Computed values

HfO₂:Er (6.25 cat%) in the monoclinic P21/c phase with compensating V_O on 1.56% of sites (stress-free, one quasi-random Hf30Er2O63 cell) was studied in r2SCAN+rVV10, where its effective coordination number of Er equals 6.8, its mean bond length of Er equals 2.256 Å, its effective coordination number of Hf equals 6.6, its mean bond length of Hf equals 2.123 Å, its effective coordination number of O equals 3.4 and its mean bond length of O equals 2.129 Å. Within r2SCAN+rVV10, rutile TiO2 with 1 Er for Ti and 1 Ta for Ti in 8 formula units (lowest arrangement found, stress-free, space group Cm) (remark: not checked against measurements) is found to have an effective coordination number of Er of 6, a largest displacement of Er from its ideal site of 0.01 Å, a mean bond length of Ta of 1.980 Å, a shortest bond of Ta of 1.943 Å, an effective coordination number of Ta of 5.9 and a largest displacement of Ta from its ideal site of 0.09 Å. Within r2SCAN+rVV10, t-phase HfO₂ (P42/nmc) with 6.25% Er (cation-site basis) and 1.56% compensating O vacancies (O-site basis) (clamped to the polar phase's (001) plane at -2% biaxial strain, in its own lowest orientation, one quasi-random Hf30Er2O63 cell) is found to have an effective coordination number of Er of 7.8, a mean bond length of Er of 2.293 Å, an effective coordination number of Hf of 6.8, a mean bond length of Hf of 2.132 Å, an effective coordination number of O of 3.5 and a mean bond length of O of 2.141 Å. polar orthorhombic (Pca21) Hf0.5Zr0.5O2 with Er on 6.25% of the cation sites and compensating vacancies on 1.56% of the O sites ((111) film at +2% biaxial strain, one quasi-random Hf15Zr15Er2O63 cell) was studied in r2SCAN+rVV10, where its effective coordination number of Er equals 6.3, its mean bond length of Er equals 2.264 Å, its effective coordination number of Hf equals 6.6, its mean bond length of Hf equals 2.141 Å, its effective coordination number of Zr equals 6.5 and its mean bond length of Zr equals 2.149 Å. Hf₀.₅Zr₀.₅O₂:Er (12.5 cat%) in the monoclinic P21/c phase with compensating V_O on 3.12% of sites (stress-free, one quasi-random Hf14Zr14Er4O62 cell) was studied in r2SCAN+rVV10, where its effective coordination number of Er equals 6.6, its mean bond length of Er equals 2.266 Å, its effective coordination number of Hf equals 6.5, its mean bond length of Hf equals 2.119 Å, its effective coordination number of Zr equals 6.6 and its mean bond length of Zr equals 2.137 Å.